According to r²SCAN, La2YLuPSbBi2 (space group Pm, No. 6) has a ρ of 7.418 g/cm3, a nearest-neighbor distance averaged over all atoms of 3.078 angstrom, a unit cell dimension a of 7.731 angstrom, a b of 4.416 angstrom, a lattice parameter c of 7.754 angstrom and an interaxial angle β in the conventional cell of 109.8 degrees. At the GGA-PBEsol level, Ag2La2ON3 (space group Pm, No. 6) shows a ρ of 7.923 g/cm3, a nearest-neighbor distance averaged over all atoms of 2.269 angstrom, a unit cell dimension a of 5.722 angstrom, a b of 3.422 angstrom, a lattice parameter c of 6.225 angstrom and an interaxial angle β in the conventional cell of 108.5 degrees. According to r²SCAN, PbSi3 (space group P-4m2, No. 115) has a ρ of 4.971 g/cm3, a nearest-neighbor distance averaged over all atoms of 2.460 angstrom, a unit cell dimension a of 4.070 angstrom, a lattice parameter c of 5.878 angstrom and an avg. NN distance at the Pb site (4 neighbors) of 2.625 angstrom. According to r²SCAN, La2Zn3Cd (space group P-6m2, No. 187) has a ρ of 6.790 g/cm3, a nearest-neighbor distance averaged over all atoms of 2.904 angstrom, a unit cell dimension a of 4.727 angstrom, a lattice parameter c of 7.410 angstrom, an average distance d_avg from Cd to the 3 nearest atoms of 2.729 angstrom and an average distance d_avg from Zn to the 3 nearest atoms of 2.729 angstrom. According to r²SCAN, In6PAs4Sb (space group P3m1) has a ρ of 5.424 g/cm3, a nearest-neighbor distance averaged over all atoms of 2.644 angstrom, a unit cell dimension a of 4.336 angstrom, a lattice parameter c of 21.46 angstrom and an avg. NN distance at the In site (4 neighbors) of 2.666 angstrom. According to r²SCAN, MgHg3S2Se2 (space group R3m, No. 160) has a ρ of 6.543 g/cm3, a nearest-neighbor distance averaged over all atoms of 2.578 angstrom, a unit cell dimension a of 4.236 angstrom, a lattice parameter c of 41.56 angstrom and an avg. NN distance at the Hg site (4 neighbors) of 2.618 angstrom. According to r²SCAN, InGa2Al3As4BiSb (space group Cm, No. 8) has a ρ of 5.112 g/cm3, a nearest-neighbor distance averaged over all atoms of 2.517 angstrom, a unit cell dimension a of 15.58 angstrom, a b of 4.185 angstrom, a lattice parameter c of 10.00 angstrom and an interaxial angle β in the conventional cell of 105.9 degrees. At the r²SCAN level, YCuAu4 (space group R3m) shows a ρ of 14.26 g/cm3, a nearest-neighbor distance averaged over all atoms of 2.752 angstrom, a unit cell dimension a of 5.525 angstrom, a lattice parameter c of 12.42 angstrom and an avg. NN distance at the Cu site (6 neighbors) of 2.614 angstrom.